compound & space group & functional & result & experiment \\
\hline
Ca2Mg(BO3)2 & C2/m & r2SCAN+rVV10 & density 3.28 g/cm³; energy above competing phases 3 meV/atom; cohesive energy 6.37 eV/atom & - \\
PdBrCl & C2 & r2SCAN+rVV10 & density 4.91 g/cm³; energy above competing phases 28 meV/atom; cohesive energy 2.94 eV/atom & - \\
MgNiZn & Imma & DFT (r2SCAN) & density 5.81 g/cm³; energy above competing phases -74 meV/atom; cohesive energy 2.87 eV/atom; states at Fermi level 0.42 per eV per atom & - \\
indium trifluoride (InF3) & R-3c & DFT (r2SCAN) & density 4.83 g/cm³; energy above competing phases -919 meV/atom; cohesive energy 4.06 eV/atom & density 4.39 g/cm³ (hexagonal, 298 K), cohesive energy 4.31 eV per atom (heats of formation) \\
CeIrAl4Si2 & P4/mmm & DFT (r2SCAN) & density 5.73 g/cm³; energy above competing phases -64 meV/atom; cohesive energy 5.05 eV/atom; states at Fermi level 0.31 per eV per atom & - \\
CuNbO3 & C2/m & DFT (r2SCAN) & density 4.93 g/cm³; energy above competing phases 31 meV/atom; cohesive energy 5.91 eV/atom & - \\
ordered Ba0.5Sr0.5I2 & Pm & r2SCAN+rVV10 & density 5.17 g/cm³; energy above competing phases 8 meV/atom; cohesive energy 3.68 eV/atom & - \\
Hg7O6Cl2 & P-1 & DFT (r2SCAN) & density 9.03 g/cm³; energy above competing phases 32 meV/atom; cohesive energy 1.99 eV/atom & - \\
LiCr3O8 & C2/m & r2SCAN+U & density 3.44 g/cm³; energy above competing phases -9 meV/atom & - \\
BHS & P2_13 & DFT (r2SCAN) & density 2.21 g/cm³; energy above competing phases 84 meV/atom; cohesive energy 4.15 eV/atom & - \\
AgBaYTe3 & Cmcm & r2SCAN+rVV10 & density 6.19 g/cm³; energy above competing phases -32 meV/atom; cohesive energy 4.37 eV/atom & - \\
β-mercury diiodide & - & rev-vdW-DF2 & density 6.37 g/cm³ & density 6.09 g/cm³ (β, orthorhombic) \\
CoBe4Al & F-43m & DFT (r2SCAN) & density 3.87 g/cm³; energy above competing phases -139 meV/atom; cohesive energy 4.25 eV/atom & - \\
LuIrBeSi2 & I-4m2 & DFT-PBE & density 9.50 g/cm³; cohesive energy 5.59 eV/atom; states at Fermi level 0.31 per eV per atom & - \\
MnRhP & Pnma & DFT-PBE & density 7.90 g/cm³; energy above competing phases 41 meV/atom; cohesive energy 4.97 eV/atom; states at Fermi level 0.26 per eV per atom & - \\
Ba2Bi3 & Pmmm & DFT-PBE & density 7.33 g/cm³; cohesive energy 2.99 eV/atom; states at Fermi level 0.55 per eV per atom & - \\
BaAu2O2 & I4_1/amd & r2SCAN+rVV10 & density 10.02 g/cm³; cohesive energy 4.39 eV/atom & - \\
Cr3NF5 & P1 & r2SCAN+U & density 4.04 g/cm³; energy above competing phases 186 meV/atom & - \\
beta-silver bismuth diselenide & - & r2SCAN+rVV10 & density 8.08 g/cm³; energy above competing phases -9 meV/atom; cohesive energy 3.11 eV/atom & AgBiSe2 (P-3m1): density 7.95 g/cm³ (300 K, X-ray density) \\
Mn2NiAuSn2 & P-4m2 & DFT (r2SCAN) & density 8.70 g/cm³; energy above competing phases 10 meV/atom; cohesive energy 3.74 eV/atom; states at Fermi level 0.47 per eV per atom & - \\
O3-NaCoO2 & R-3m & r2SCAN+rVV10 & density 5.15 g/cm³; energy above competing phases -59 meV/atom; cohesive energy 4.59 eV/atom & - \\
NaCdAs & Pnma & DFT (r2SCAN) & density 5.14 g/cm³; energy above competing phases -99 meV/atom; cohesive energy 2.18 eV/atom & - \\
Hg9O6Br2 & P-1 & r2SCAN+D4 & density 10.02 g/cm³; energy above competing phases 44 meV/atom & - \\
Mn2Fe2Se5 & P1 & DFT (r2SCAN) & density 4.44 g/cm³; energy above competing phases 72 meV/atom; cohesive energy 3.73 eV/atom & - \\